Hf2MnGe2 (space group C2/m); r2SCAN; Fermi-level density of states 0.33 per eV per atom
Br₆LiSc₂ (space group #15); HSE06; max. abs. magnetic moment per Sc atom (within atomic spheres) 0.32 μB